Computed values

| Crystal | Case | Method | Remark | Attacked-Al Bader charge [e] | net atomic charge of the leaving O from Bader analysis [e] |
|---|---|---|---|---|---|
| HfAl2O5 (amorphous) | reaction Al-O + H2 → Al-H + H-O of one molecule with one Al-O bond, at one 1.79 Å bond picked as typical, with the attacked Al bonded to 4 O, and the leaving O to 1 Al and 2 Hf at angles of 120° and 128° to the bond, before the molecule comes | r²SCAN+rVV10 | a learned potential made the glass | 2.49 | -1.43 |